{"formula": "Rh4La2GeAs3", "sg": "P-4m2", "xc": "r²SCAN", "shortest Rh–As bond length [Å]": 2.46, "shortest Rh–Ge bond length [Å]": 2.46, "shortest La–Ge bond length [Å]": 3.26}
{"formula": "Y5Rh2Bi", "sg": "I4/mcm", "xc": "r²SCAN", "shortest Y–Rh bond length [Å]": 2.89, "shortest Y–Bi bond length [Å]": 3.34}
{"formula": "AgNaF6", "sg": "R-3", "xc": "r²SCAN", "shortest Ag–F bond length [Å]": 1.89, "shortest Na–F bond length [Å]": 2.31}
{"formula": "C5H13Cl3N2Zn", "sg": "P21", "xc": "r2SCAN+rVV10", "shortest N–H bond length [Å]": 1.03, "shortest H–C bond length [Å]": 1.09, "shortest N–Zn bond length [Å]": 2.04, "shortest H–Cl bond length [Å]": 2.16, "shortest Zn–Cl bond length [Å]": 2.21}
{"formula": "CoMnTiHf", "sg": "F-43m", "xc": "r²SCAN", "shortest Hf–Co bond length [Å]": 2.65, "shortest Hf–Mn bond length [Å]": 2.65, "shortest Ti–Mn bond length [Å]": 2.65}
{"formula": "GaFeMg", "sg": "P4/nmm", "xc": "r²SCAN", "shortest Fe–Ga bond length [Å]": 2.52, "shortest Mg–Ga bond length [Å]": 2.74}
{"formula": "Zn2Ga8Al", "sg": "C2/m", "xc": "r²SCAN", "shortest Zn–Ga bond length [Å]": 2.51, "shortest Ga–Ga distance [Å]": 2.60, "shortest Zn–Al bond length [Å]": 2.60}
{"formula": "Cu2LaGe2", "sg": "P4/nmm", "xc": "r²SCAN", "shortest Cu–Ge bond length [Å]": 2.44, "shortest La–Ge bond length [Å]": 3.24}